{"formula": "second transition state in the aqueous cleavage of the Si-N bond of Si(NHSiH3)2F-NHSiH3 (a cluster model of silicon nitride) by water (helped by acetic acid)", "case": "3 further explicit waters, etchant at 1 mol/L, associative path; at this point: H transfer", "xc": "B3LYP-D4/C-PCM", "distance between the central Si and the leaving N [Å]": 1.803, "magnitude of the imaginary frequency ν‡ [cm^-1]": 846}
{"formula": "first intermediate of Si-N bond rupture in Si(NH2)2(OH)-NHSiH3 (cluster representation of silicon nitride) by F⁻ in water", "case": "2 further explicit waters, etchant at 1 mol/L, associative path; at this point: adduct", "xc": "B3LYP-D4/C-PCM", "distance between the central Si and the leaving N [Å]": 1.754, "internuclear separation R(Si–F) of the new bond [Å]": 1.785, "angle between the newly bound group and the leaving group at the reaction center [deg]": 87}
{"formula": "the second transition state in the aqueous cleavage of the Si-N bond of Si(NH2)2(OH)-NHSiH3 (a cluster model of silicon nitride) by HF2⁻", "case": "no further explicit waters, etchant at 1 mol/L, associative path; at this point: H transfer", "xc": "B3LYP-D4/C-PCM", "distance between the central Si and the leaving N [Å]": 1.774, "magnitude of the imaginary frequency ν‡ [cm^-1]": 498}
{"formula": "second intermediate in the aqueous cleavage of the Si-N bond of Si(OH)3-N(SiH3)2 (a cluster model of silicon nitride) by H2O2 (keeping its O-O bond)", "case": "3 further explicit waters, etchant at 1 mol/L, associative path; at this point: adduct", "xc": "B3LYP-D4/C-PCM", "distance between the central Si and the leaving N [Å]": 2.038}
{"formula": "first transition structure for solution-phase (water) scission of the Si–N linkage of Si(NHSiH3)F2–NHSiH3, a silicon nitride cluster model, by OH⁻ with N(CH3)4⁺", "case": "3 further explicit waters, etchant at 1 mol/L, its parts already together, associative path; at this point: Si-O forms and H transfer", "xc": "B3LYP-D4/C-PCM", "remark": "the vibrations don't confirm a saddle", "distance between the central Si and the leaving N [Å]": 1.685, "magnitude of the imaginary frequency ν‡ [cm^-1]": 25, "incipient Si–O bond length [Å]": 3.089, "angle between the incoming and leaving groups at the reaction center [deg]": 81}
{"formula": "third intermediate in the aqueous cleavage of the Si-N bond of Si(SiH3)2(NH2)-NHSiH3 (a cluster model of silicon-rich nitride) by OH⁻", "case": "3 further explicit waters, etchant at 1 mol/L, associative path; at this point: adduct", "xc": "B3LYP-D4/C-PCM", "distance between the central Si and the leaving N [Å]": 1.849}
{"formula": "the gas-phase protolysis SiH2I2 + (CH3)2NNH2 → SiHI2NHN(CH3)2 + H2", "xc": "ωB97X-D3(BJ)", "newly formed Si–N bond distance in product 1 [Å]": 1.70, "Mayer bond order of the first product's new silicon–nitrogen bond": 1.28, "partial atomic charge (Hirshfeld) on Si in product 1 [e]": 0.29, "newly formed H–H bond length in the second product [Å]": 0.76, "Mayer bond index for the second product's new H-H bond": 1.00}
{"formula": "second intermediate in the aqueous cleavage of the Si-N bond of Si(OSiH3)(NH2)2-NHSiH3 (a cluster model of silicon oxynitride) by F⁻ with NH4⁺", "case": "3 further explicit waters, etchant at 1 mol/L, its parts already together, associative path; at this point: adduct", "xc": "B3LYP-D4/C-PCM", "distance between the central Si and the leaving N [Å]": 2.026, "internuclear separation R(Si–F) of the new bond [Å]": 1.716, "angle between the newly bound group and the leaving group at the reaction center [deg]": 178}
{"formula": "third transition state in the aqueous cleavage of the Si-N bond of Si(NH2)3-NHSiF3 (a cluster model of silicon nitride) by HF with H3O⁺", "case": "3 further explicit waters, etchant at 1 mol/L, its parts already together, associative path; at this point: Si-O forms", "xc": "B3LYP-D4/C-PCM", "distance between the central Si and the leaving N [Å]": 1.756, "magnitude of the imaginary frequency ν‡ [cm^-1]": 64, "incipient Si–O bond length [Å]": 2.748, "angle between the incoming and leaving groups at the reaction center [deg]": 171}
{"formula": "third transition state in the aqueous cleavage of the Si-N bond of Si(CH3)(NH2)2-NHSiH3 (a cluster model of SiCN) by F⁻ with NH4⁺", "case": "3 further explicit waters, etchant at 1 mol/L, its parts already together, associative path; at this point: H transfer", "xc": "B3LYP-D4/C-PCM", "distance between the central Si and the leaving N [Å]": 1.956, "magnitude of the imaginary frequency ν‡ [cm^-1]": 1107}
{"formula": "second reaction intermediate for Si–N bond cleavage by H3PO4 in the silicon nitride cluster model Si(NH2)2(OH)-NHSiH3 in aqueous solution", "case": "2 further explicit waters, etchant at 1 mol/L, associative path; at this point: adduct", "xc": "B3LYP-D4/C-PCM", "distance between the central Si and the leaving N [Å]": 1.786}
{"formula": "Si(CH3)(NH2)2-NHSiH3 (SiCN cluster model), second transition state of Si-N bond cleavage by OH⁻ with N(CH3)4⁺ in aqueous solution", "case": "3 further explicit waters, etchant at 1 mol/L, its parts already together, associative path; at this point: Si-N breaks and H transfer", "xc": "B3LYP-D4/C-PCM", "distance between the central Si and the leaving N [Å]": 2.076, "magnitude of the imaginary frequency ν‡ [cm^-1]": 1090}